Computed values

compound, symmetry, method, result
Hf2TaPd, "P4/mmm, No. 123", r²SCAN, reflectance (450 nm) 52 %; reflectance (550 nm) 63 %; reflectance (633 nm) 64 %; reflectance (650 nm) 65 %
C15H16O2, "P2_1, No. 4", r²SCAN+rVV10, electron density of states mass 6.4 m_e; effective density of conduction states at 300 K 4.1e+20 per cm³; distance to the next conduction band 0.01 eV; hole mass 17 m_e; hole density of states mass 19 m_e; effective density of valence states at 300 K 2.1e+21 per cm³
La2Pd4Ga3Si, P-4m2, r²SCAN, volume 19.3 Å³ per atom
WMoSe3S, P3m1, r²SCAN+rVV10 shifted to the HSE06 gap, refractive index at 589 nm (across c) 4.87; refractive index at 589 nm (along c) 3.32